Calculated properties

- tetragonal Cs3In4Bi4 (I4/mmm): PBE spin polarisation of the current, negative for the minority spin 0.0 %, difference between the highest and the lowest plasma frequency 3.37 eV